DFT results

Calculations on tetragonal SrTiO3 (I4/mcm) with mBJ (remark: doubtful) yield a directionally averaged hole effective mass (harmonic mean) of 1.578 m_e.
With PBEsol, we obtain for monoclinic ZrSn2N4 (Pm, no. 6) (remark: doubtful) a directionally averaged hole effective mass (harmonic mean) of 1.670 m_e.